Computed values

* O-precovered Ru(0001) (9.8 O per nm²) with adsorbed CNC(CH₂)NC, lateral cell area: 1.02 nm²: RPBE//rev-vdW-DF2 (remark: the same calculation in rev-vdW-DF2 missed its lab check on clean surfaces) E_form (ref. CH₄(g), NH₃(g), H₂(g)) 8.61 eV, adsorption energy penalty vs. the clean surface (positive = weaker binding) 1.20 eV
* Rh(CH₂CHCHCH)_ads on rhodium (111): RPBE//rev-vdW-DF2 (remark: the same calculation in rev-vdW-DF2 missed its lab check) formation energy, ΔE_form, using solid Rh, CH₄ gas and H₂ gas as references 5.64 eV
* interstitial molecular O₂ in amorphous In-Ga-Zn-O with In:Ga:Zn of 1:3:6, cavity-adjacent position occupied in the 0 charge state by spin-triplet O₂, both O atoms uncoordinated by metal, ε_F at the CBM, chemical potential taken from O₂ gas: HSE06 (relaxed in HSE06) (remark: a learned potential made the glass; not checked against measurements, and a related check on crystals missed; without dispersion; one site in one model) formation energy in charge state 0 0.56 eV, formation energy in charge state -1 0.12 eV, formation energy in charge state -2 -0.46 eV
* CH₂C(CH₂)NH₂ adsorbed on the (111) facet of CoSi₂ with Si as the terminating layer: RPBE//rev-vdW-DF2 (remark: the same calculation in rev-vdW-DF2 missed its lab check) E_form (ref. CH₄(g), NH₃(g), H₂(g)) 3.66 eV
* an interstitial N2 molecule in amorphous In-Ga-Zn oxide (In:Ga:Zn = 1:3:2), at a site beside a void where it rests at charge 0 as an N2 molecule, with N bonded to no metal, and N bonded to no metal, Fermi level at the conduction band minimum, against N2 gas: HSE (remark: a learned potential made the glass; not checked against measurements; without dispersion; one site in one model) formation energy in charge state 0 0.91 eV
* cyclic adsorbate cyclo[CH₂CH₂CH₂CHCHCH] on a Mo(321) slab: rev-vdW-DF2 (remark: this method missed its lab check) formation energy referenced to gas-phase CH₄ and H₂ 3.35 eV
* interstitial O in non-crystalline Ga₂O₃, peroxide dumbbell when relaxed at charge 0, O–Ga bonds of 1.92/2.08 Å at one end and 1.89/2.10 Å at the other, ε_F at CBM, vs. ½O₂: DD-PBE0 (remark: a learned potential made the glass; not checked against measurements, and a related check on crystals missed; a single hole may be bound too weakly; one site in one model) formation energy in charge state -1 -0.62 eV
* an O vacancy holding two H in amorphous Ga-Zn oxide (Ga:Zn = 1:2), mean over sites, Fermi level at the conduction band minimum, against ½O2 and ½H2: HSE06 (relaxed in HSE06) (remark: a learned potential made the glass; not checked against measurements) formation energy in charge state +2 3.75 eV, formation energy in charge state 0 3.63 eV
* N on O's site in amorphous In-Ga oxide (In:Ga = 3:1), at an O site originally bonded to Ga at 1.85 Å, In at 2.17 Å, In at 2.31 Å, In at 2.32 Å, Fermi level at the conduction band minimum, against ½N2 and ½O2: HSE06 (relaxed in HSE06) (remark: a learned potential made the glass; not checked against measurements, and a related check on crystals missed; one site in one model; includes a lasting rearrangement of the glass) formation energy in charge state +1 5.13 eV
* interstitial-type H defect near the interface of a monoclinic ZrO₂(001) layer on non-crystalline SiO₂, 0.9 Å into the amorphous SiO2 from interface 1, bonded to 1 O at charge +1, bonded to 1 Si at charge -1, Fermi level at the VBM of monoclinic ZrO2, against H2 molecules: HSE (remark: one site in one model; includes a wider rearrangement of the stack; not checked against measurements) defect formation energy in charge state -1 4.57 eV
* MoNCl3 adsorbed on Mo/N-terminated β-Mo2N(001): r2SCAN+rVV10//rev-vdW-DF2 (remark: the same calculation in rev-vdW-DF2 missed its lab check) energy of formation from Mo(s), HCl(g), NH₃(g) and H₂(g) -5.51 eV
* interstitial hydrogen near the Si₄O₅N₂/Si(001) heterointerface, 0.1 Å into the Si from interface 1, bonded to 1 N at charge +1, bonded to 1 Si at charge -1, Fermi level at the VBM of Si, against H2 molecules: r²SCAN (remark: one site in one model; not checked against measurements) defect formation energy in charge state +1 0.05 eV, defect formation energy in charge state 0 1.23 eV, defect formation energy in charge state -1 1.59 eV
* cyclo-C(CC)CCHCHCH/CoAl(110) (Al/Co termination): RPBE//rev-vdW-DF2 (remark: the same calculation in rev-vdW-DF2 missed its lab check) formation energy referenced to gas-phase CH₄ and H₂ 10.74 eV
* H interstitial near the amorphous HfO₂/amorphous InGaZn₄O₇ interface, 3.4 Å from interface 1 in a-InGaZn₄O₇, bonded to 1 O for q = +1 and to 2 Zn for q = -1, E_F at the VBM of a-InGaZn₄O₇, relative to H₂ molecules: HISS (remark: one site in one model; a charge may be bound only by the small cell; not checked against measurements) defect formation energy in charge state 0 2.57 eV
* cyclo[CH2CH2CH2CH2CH2CH] adsorbed on Si-terminated C49-TiSi2(021) (axes a < c < b): r2SCAN+rVV10//rev-vdW-DF2 (remark: the same calculation in rev-vdW-DF2 missed its lab check) formation energy referenced to gas-phase CH₄ and H₂ 3.87 eV
* N dopant at the O site of amorphous Ga-Zn-O with cation ratio Ga:Zn = 1:5, site: O, original bonds: Zn 1.93/1.95/1.95/2.02 Å, Fermi level: CBM, reference states: ½N₂ and ½O₂: HSE (remark: a learned potential made the glass; not checked against measurements, and a related check on crystals missed; one site in one model) formation energy in charge state +1 6.24 eV, formation energy in charge state -1 3.58 eV